* the aqueous cleavage of the Si-Si bond of Si(SiH3)F2-SiH3 (a cluster model of silicon) by OH⁻, 2 further explicit waters, etchant at 1 mol/L, associative path: r2SCAN-D4/SMD//B3LYP-D4 (remark: this method missed its lab check; no saddle was found, so a constrained structure stands in for it; in ωB97M-V/SMD it lies below a neighboring minimum, so is no barrier from that side) relative Gibbs energy of TS1 (Si-O formation, 25 °C, separated reactants taken as zero) 32.9 kJ/mol
* an adlayer of CN on Al/Cu-terminated θ-CuAl2(101), 1.41 nm² cell: rev-vdW-DF2 (remark: not checked against measurements; the surface itself rearranges; at best metastable in rev-vdW-DF2) E_f/adsorbate (mean) at 5.7 per nm², gas references CH4, NH3 and H2 2.30 eV
* cubic Y2O3 in Ia-3, #206, oxygen-aluminum pair (O_i–Al_Y), charge +1, spin 1/2, on the Y site with 6 O at a mean 2.28 Å, about C1 symmetry, nucleus: Y with 7 O at 2.23 to 2.51 Å, 2.25 Å from the atom with the most spin: DD-PBE0 on HSE06 geometries (remark: this charge is never the stable one) net unpaired spin inside the atomic Voronoi polyhedron -0.012 electrons
* cubic (zinc-blende) ZnS(110) with H2S adsorbed two-thirds molecularly and one-third dissociatively as SH and H, at one molecule per surface Zn site, band of the wag of SH2 bonded to Zn (mixed with the rock of SH2 bonded to Zn; the higher in wavenumber of 2 such; one mode per cell) at the reacting site after the step S-H* + SiMe3(NMe2) → S-SiMe3* + HNMe2, 1.2 nm² cell: r2SCAN+rVV10 (remark: the product may have lower forms) participation of the named motion in the band 60 %
* dissociation of adsorbed RuCl2(CO)3 into RuCl(CO)3* and Cl* on Al-terminated RuAl(100) bearing 3.7 C2H5 per nm², 1.07 nm² cell: harmonic transition-state theory on r2SCAN+rVV10//rev-vdW-DF2 (remark: the same calculation in rev-vdW-DF2 missed its lab check on clean surfaces' barriers; the layer rearranges into a higher form than its reference, and a lower one may exist; may be too fast, as any rise to the separated fragments isn't counted) log10 of the forward rate constant in s⁻¹ at 200 °C 5.7, log10 of the forward rate constant in s⁻¹ at 300 °C 7.0, log10 of the forward rate constant in s⁻¹ at 400 °C 7.8, base-10 logarithm of the reaction probability per incident gas molecule at 300 °C, if not blocked by the layer 0.0
* cubic Pd in Fm-3m, #225, in shear on (111) along [-1-12], other stresses relaxed: r2SCAN (remark: a lower, probably false magnetic state was set aside; past the first instability in r2SCAN) strain perpendicular to the slip plane at a shear strain of 10.5% 1.3 %, strain perpendicular to the slip plane at a shear strain of 14% 2.4 %, strain perpendicular to the slip plane at a shear strain of 17.5% 3.8 %, strain perpendicular to the slip plane at a shear strain of 21% 5.2 %, strain perpendicular to the slip plane at a shear strain of 21.9% 5.6 %, strain perpendicular to the slip plane at a shear strain of 22.8% 6.0 %
* zinc-blende SiC, carbon-carbon pair (C_Si–C_Si), 3C polytype, charge +1, spin 1/2, about Cs symmetry, nucleus: C with 3 C at 1.52 to 1.53 Å, part of the defect, 2.69 Å from the atom with the most spin: HSE06 isotropic ¹³C hyperfine coupling constant 7.26 MHz, axial component b of the carbon-13 hyperfine tensor (A∥ = a + 2b) -1.59 MHz, net unpaired spin inside the atomic Voronoi polyhedron -0.002 electrons, spin-up minus spin-down p occupation in the atom's PAW sphere -0.014 electrons
* surface reaction MoOF4_ads → MoOF3_ads + F_ads on Mo(110) with 10.7 × 10¹⁴ cm⁻² of preadsorbed F, 1.12 nm² cell: harmonic transition-state theory on RPBE//rev-vdW-DF2 (remark: the layer has a lower arrangement that the search missed; the layer rearranges into a higher form than its reference, and a lower one may exist; may be too fast, as any rise to the separated fragments isn't counted) base-10 logarithm of the reaction probability per incident gas molecule at 300 °C, if not blocked by the layer -2.4
* hydroxylated α-cristobalite SiO2(101) (single silanols, 4.9 OH/nm²), band of the rock of CH3 bonded to Si (the highest in wavenumber of 3 such; 3 modes per cell) at the reacting site before the step O-SiMe3* + MoO2Cl2 → O-MoO2Cl* + SiMe3Cl (earlier: SiMe3(NMe2) binds at O-H and loses NMe2 as HNMe2), 1.6 nm² cell: r2SCAN+rVV10 (remark: not checked against measurements) IR band intensity per simulation cell (electric field along the surface normal) 25 km/mol
* tetragonal ZrSiO4 in I4_1/amd, #141, nitrogen at the oxygen position (N_O), charge +2, spin 1/2, about C1 symmetry, nucleus: Si with 3 O at 1.59 to 1.60 Å and 1 N at 1.83 Å, 1.83 Å from the atom with the most spin: HSE06 (remark: a lower, rearranged state exists; the isotropic part lacks core polarization) eigenvalue of A(²⁹Si) closest to zero 22.1 MHz, intermediate-magnitude principal value of the ²⁹Si hyperfine tensor 22.2 MHz, silicon-29 hyperfine interaction along the principal axis of strongest coupling 22.5 MHz
* an adatom of Li on free-standing monolayer 1T-HfS2: r2SCAN+rVV10 (remark: depends on the cell's size; not checked against measurements) neutral defect formation energy referenced to bcc Li -1.24 eV
* CoCl2(10-14) slab with one more CoCl2 unit, reaction Co(NMe2)* + Cl* + HNMe2(g) → Co(NMe2)2* + HCl(g) at the added Co atom (originally bonded to 4 Cl), 1.49 nm² cell: rev-vdW-DF2//r2SCAN+rVV10 (remark: not checked against measurements; its electronic state is in doubt) reaction energy of the ligand uptake step 0.20 eV
* amorphous InGaO_x (In/Ga = 1/2), O atom (bonded to 2 In and 2 Ga; to 2 In and 1 Ga without the defect; 3.77 Å from the defect) at an O vacancy (charge +2; the missing O was bonded to 3 In and 1 Ga; nearest metals In at 2.3 Å, In at 2.3 Å, Ga at 2.5 Å, In at 2.9 Å and Ga at 3.6 Å): LAK on r2SCAN geometries (remark: such values missed their lab check; a learned potential made the glass; includes a lasting rearrangement of the glass) C_Q (e²qQ/h) of ¹⁷O 2.92 MHz
* clean Ir(111), band of the Ir-H stretch of IrH bonded to 9 Ir (one mode per cell) at the reacting site before the step Et* + H* → C2H6 (earlier: C2H6 dissociates at a bond to H), 1.0 nm² cell: PBEsol average length of the bonds undergoing the stretching vibration 1.599 Å
* surface reaction SiH2Cl2* → SiH2Cl* + Cl* on the (110) face of CsCl-type RuSi with mixed Ru–Si termination and 3.1 preadsorbed PF3 per nm², 0.97 nm² cell: r2SCAN+rVV10//rev-vdW-DF2 (remark: not checked against measurements; it may split as it lands) reaction energy with each species adsorbed separately 0.07 eV
* amorphous In-Ga-Zn oxide (In:Ga:Zn = 1:1:4), Ga atom (neighbours O at 1.79, 1.83, 1.84 and 1.94 Å; nearest metal In at 3.04 Å), defect-free, quenched sample 6: r2SCAN (remark: not checked against measurements; a learned potential made the glass) initial-state contribution to the Ga 1s binding energy shift from the average over Ga atoms in the defect-free film 0.18 eV
* the aqueous cleavage of the Ge-Ge bond of GeH(GeH3)(OH)-GeH3 (a cluster model of germanium) by HF with H3O⁺, 3 further explicit waters, etchant at 1 mol/L, its parts already together, associative path: LC-ωPBE-D3(BJ)/SMD//B3LYP-D4 (remark: this method missed its lab check; in ωB97M-V/SMD it lies below a neighboring minimum, so is no barrier from that side) G_rel of the 3rd TS (H transfer, T = 25 °C, zero at separated reactants) 154.8 kJ/mol
* step MeCp* + O* → cyclo[C(CH2)CHCHCHCH]* + OH* at Rh(100): rev-vdW-DF2 (remark: this method missed its lab check) ΔE‡ from the separately adsorbed reactants 0.75 eV
* amorphous InZnO_x (In/Zn = 5/1), O atom (bonded to 4 In; to 3 In without the defect; 2.73 Å from the defect) at an O vacancy holding two H (charge +2; as one H on metal and a hydroxyl; the missing O was bonded to 3 In; nearest metals In at 2.0 Å, In at 2.1 Å, In at 2.3 Å, Zn at 3.4 Å and In at 3.6 Å): HSE06 on r2SCAN geometries (remark: such values missed their lab check; a learned potential made the glass; the sign means little, as η is near 1) C_Q (e²qQ/h) of ¹⁷O -2.47 MHz
* amorphous InGaO_x (In/Ga = 2/1), In atom (bonded to 5 O; to 6 O without the defect; 2.90 Å from the defect) at an O vacancy holding one H (charge -1; as H on metal; the missing O was bonded to 1 In and 2 Ga; nearest metals Ga at 1.7 Å, Ga at 1.9 Å, In at 1.9 Å, In at 3.2 Å and In at 3.3 Å): LAK on r2SCAN geometries (remark: such values missed their lab check, which had only other elements; a learned potential made the glass; it may ionize in a larger cell; metals trap two of the electrons, and in HSE06 such forms are almost never as stable as charge +1; the sign means little, as η is near 1) ¹¹⁵In nuclear quadrupole coupling constant (C_Q) 223 MHz
* hexagonal La2O3, germanium at the lanthanum position (Ge_La), net spin 1 μB at charge -2 and 0 μB at charge -3: HSE06 (remark: one charge is never the lowest (negative U); it has rearranged away from the named sites; such energies were too low in their lab check) photon energy of vertical emission on electron capture at charge -2, if radiative 0.12 eV, vertical optical ionization energy, electron to the conduction band, initial charge state -3 1.97 eV
* Ru2Al3 in I4/mmm, interstitial Br, most stable site, Br next to 2 Al and 4 Ru, host Al displaced off the lattice sites, Br taken from HBr with release of H2: PBEsol on rescaled r2SCAN geometries (remark: not checked against measurements; the small cell strains the interstitial, raising its energy) dissolution energy neglecting zero-point vibrations 6.22 eV, dissolution energy with r2SCAN zero-point correction 6.24 eV
* Co substituting for W at the (211) twin boundary in C11b WSi2, substituting on the most compressed W site, one solute atom per 0.85 nm²: r2SCAN (remark: not checked against measurements) segregation energy from substitutional solution in the WSi2 bulk (negative when the solute is bound) -0.45 eV
* diamond cubic Si in Fd-3m, Sn on Si's site next to Te on Si's site, net spin 1 μB at charge +1 and 0 μB at charge 0: HSE06 (remark: depends on the cell's size) trap level E_t − E_v (+/0) 1.03 eV, trap depth E_c − E_t (+/0) 0.11 eV
* clean Ru(0001), reaction CoCp2 → Co(C5H5)* + C5H5* (dissociative adsorption), 1.01 nm² cell: r2SCAN+rVV10 (remark: not checked against measurements) E_ads of the unreacted molecule (negative = bound) -1.92 eV, E_rxn (product vs. separated reactants) -4.18 eV, energy change from the separated reactants to the product, at the best site located -4.29 eV
* bare W(110), band of the symmetric Si-C stretch of CH3 bonded to Si and W (one mode per cell) at the reacting site after the step SiMe3(NMe2) → SiMe3* + NMe2*, 1.1 nm² cell: rev-vdW-DF2 (remark: the product may have lower forms) average length of the bonds undergoing the stretching vibration 1.928 Å
* β-Si3N4(0001) surface with 6.0 NH2/nm² and 6.0 NH/nm², reaction N-H* + Sb(OEt)3 → N-Sb(OEt)2* + EtOH (first ligand exchange), 1.50 nm² cell: rev-vdW-DF2//r2SCAN+rVV10 (remark: r2SCAN+rVV10 missed its lab check on barriers) activation energy from the adsorbed state 0.84 eV, transition state energy with respect to the isolated reactants -0.01 eV, reverse reaction barrier relative to the adsorbed product state 0.69 eV, overall activation energy, largest rise from any state to a later one, with desorption included 0.84 eV
* zinc-blende GaAs in F-43m, #216, gallium-gallium pair (Ga_As–Ga_As), charge 0, spin 1, about Cs symmetry, nucleus: Ga with 4 As at 2.45 to 2.47 Å, 6.13 Å from the atom with the most spin: PBEsol on HSE06 geometries (remark: the ground state is unsure; not a gapped ground state in this method) net unpaired spin inside the atomic Voronoi polyhedron 0.036 electrons
* orthorhombic NiAl3 in Pnma, #62, cementite-type structure, axes c < a < b, in shear on (110) along [001], other stresses relaxed: r2SCAN length of the most stretched Al–Al bond at 0% shear strain 2.773 Å, length of the most stretched Al–Al bond at 1.4% shear strain 2.797 Å, length of the most stretched Al–Al bond at 3.5% shear strain 2.833 Å, length of the most stretched Al–Al bond at 7% shear strain 2.905 Å, length of the most stretched Al–Al bond at 8.8% shear strain 2.950 Å, length of the most stretched Al–Al bond at 10.5% shear strain 2.997 Å
* Si(OEt)4 adsorbed on bare Cu(100), coverage 0.99 per nm², intact: r2SCAN+rVV10 shortest bond from adsorbate O to surface Cu 2.23 Å, largest Δr(C–O) upon adsorption 0.030 Å, largest Δr(Si–O) upon adsorption 0.024 Å
* NbC in Fm-3m, La migration by the vacancy mechanism, on Nb's site, paired with a vacancy of Nb: PBEsol on r2SCAN geometries (remark: not checked against measurements; the ideal crystal is unstable in this method; an upper bound; activation energies built on it missed their lab check) migration barrier in all three dimensions 4.83 eV, maximum saddle-point energy of the dopant-moving jumps, with the lowest dopant–vacancy pair as zero 4.00 eV
* amorphous Ga-Zn oxide (Ga:Zn = 2:1), O atom (neighbours Ga at 1.82 Å (which has 5 O), Ga at 1.82 Å (4 O), Zn at 1.98 Å (4 O); 2.67 Å from the defect) at interstitial H (charge -1; as H on metal; nearest metals Ga at 1.5 Å, Zn at 2.4 Å, Ga at 2.5 Å, Ga at 2.9 Å and Ga at 3.3 Å): r2SCAN (remark: not checked against measurements; a learned potential made the glass; usually not the lowest form at this charge; without the cell's charged background, about 0.2 eV higher per unit of positive charge; with the core hole its sign may differ) initial-state contribution to the O 1s binding energy shift from the average over O atoms in the defect-free film -0.30 eV, ΔE_B(O 1s, initial state) with respect to the same site in the defect-free cell -0.66 eV